gas-phase insertion MoH2(EtCp)2 + SiH2 → MoH(EtCp)2(SiH3) by ωB97X-D3(BJ) -> transition-state entropy at 298 K and 1 bar (relative to the separated reactants, singlet path, step 2 of 2) -171.8 J/(mol K), zero-point contribution to the transition-state enthalpy (relative to the separated reactants, singlet path, step 2 of 2) 11.4 kJ/mol
H interstitial near where Al₂O₃ meets the (110) face of In₀.₅Ga₀.₅As, 0.3 Å into the amorphous Al2O3 from interface 2, the lower (110) face of In0.5Ga0.5As against Al2O3, bonded to 1 As at charge +1, bonded to 1 As at charge -1 by HISS (remark: one site in one model; includes a wider rearrangement of the stack; the same calculation in HSE06 missed its lab check) -> effective correlation energy U (charge 0) 0.36 eV